DFT results

magnesium-doped wurtzite ZnO (50% of cation sites) (0 GPa, Zn24Mg24O48 quasirandom supercell, single configuration) was studied in PBEsol (remark: the same calculation in r2SCAN+rVV10 missed its lab check), where its optical permittivity perpendicular to c equals 3.76 and its optical permittivity along c equals 3.85.
Within r2SCAN, wz-Al0.75Sc0.25N with O impurities on 6.25% of anion lattice sites, compensated by vacancies on 2.08% of cation lattice sites (0 GPa, Al35Sc12N45O3 quasirandom supercell, single configuration) (remark: the same calculation in r2SCAN+rVV10 missed its lab check) is found to have an optical permittivity perpendicular to c of 4.64 and an optical permittivity along c of 4.80.